First-principles data

PdMn in P-6m2 by RPBE (remark: not the ground state) → density of states at the Fermi level 0.517 states/eV per atom, spin polarisation near the Fermi level -36.33 %, largest spin moment on one atom 3.916 μB, energy relative to the CsCl type structure 164.5 meV/atom; vs observed: PdMn (CuAuI type, P4/mmm): ordered moment 4.4 μB (for Mn, 298 K, neutron diffraction)
ordered W0.5Mo0.5Te2, atomically thin sheet, +2% uniaxial strain along a shortest lattice vector by PBEsol → density of states at the Fermi level 0.140 states/eV per atom, energy relative to the unstrained cell 3.215 meV/atom, uniaxial stress, positive in tension 1.453 N/m